DFT results

formula  system  method  remark  result
N2(ads) → 2 N(ads) on Rh(100)  -  r2SCAN+rVV10//rev-vdW-DF2  not checked against measurements  reaction energy relative to isolated adsorbed species, without coadsorbate interactions -0.47 eV
Si(110) with H termination away from the reaction site  reaction C2H4(g) → C2H4* (addition to dangling bonds; one C atom bonds to each site) at two top atoms that face each other across a trough (bare Si and bare Si), surface cell area 1.25 nm²  HSE06-D3(BJ)//r2SCAN+rVV10  not checked against measurements  overall reaction energy, from the separated reactants to the product -3.06 eV